Calculations on a TiSi (110) contact on In₂O₃ (110) with r²SCAN+rVV10 with HSE06 band edges (remark: this method failed a lab check: a barrier's change between two metals on one substrate) yield an electron barrier of -0.394 eV and a hole barrier of 3.00 eV.
Calculations on P42/mnm IrO2(110) on Fm-3m MgO(100) with r²SCAN+rVV10 with HSE06 band edges (remark: this method failed a lab check: a barrier's change between two metals on one substrate) yield an electron barrier of 4.48 eV and a hole barrier of 2.21 eV.
Calculations on a BaAg₅ (10-10) contact on MgO (100) with r²SCAN+rVV10 with HSE06 band edges (remark: this method failed a lab check: a barrier's change between two metals on one substrate) yield an electron barrier of 3.68 eV and a hole barrier of 3.01 eV.
Calculations on a CoSi₂ (111) contact on Ca₄P₂O (001) with r²SCAN+rVV10 with HSE06 band edges (remark: this method failed a lab check: a barrier's change between two metals on one substrate) yield an electron barrier of 0.732 eV and a hole barrier of 1.30 eV.
With r²SCAN+rVV10 with HSE06 band edges, we obtain for a Ta₂C (10-10) contact on CdO (100) (remark: this method failed a lab check: a barrier's change between two metals on one substrate) an electron barrier of -1.28 eV and a hole barrier of 2.16 eV.
With r²SCAN+rVV10 with HSE06 band edges, we obtain for P-3m1 Ag2F(10-10) on P42/mnm SnO2(110), fit 2 (remark: this method failed a lab check: a barrier's change between two metals on one substrate) an electron barrier of -0.00111 eV and a hole barrier of 2.85 eV.
With r²SCAN with HSE06 band edges, we obtain for a NiSb/GaP (001) Schottky junction (remark: this method failed a lab check: a barrier's change between two contacts on one III–V crystal; this method failed a lab check: a barrier's change between two nitrides or other such compounds on Si or Ge) an electron barrier of 1.32 eV and a hole barrier of 0.919 eV.
With r²SCAN+rVV10 with HSE06 band edges, we obtain for ZrO₂ (001) (tetragonal zirconia type) covered by Ir (001) an electron barrier of 1.94 eV.
With r²SCAN+rVV10 with HSE06 band edges, we obtain for an Y₄C₅ (010) contact on Li₂Se (111) (remark: this method failed a lab check: a barrier's change between two metals on one substrate) an electron barrier of 1.39 eV and a hole barrier of 2.29 eV.
With r²SCAN+rVV10 with HSE06 band edges, we obtain for a Mo (110) contact on ScPO₄ (100), coincidence cell 2 (remark: this method failed a lab check: a barrier's change between two metals on one substrate) an electron barrier of 1.88 eV and a hole barrier of 4.83 eV.
With r²SCAN+rVV10 with HSE06 band edges, we obtain for rutile-structured MgF₂ (110) covered by Nb (110) an electron barrier of 2.50 eV.
With r²SCAN+rVV10 with HSE06 band edges, we obtain for rhombohedral trifluoride-structured AlF₃ (01−12) covered by Ta (110) an electron barrier of 3.05 eV.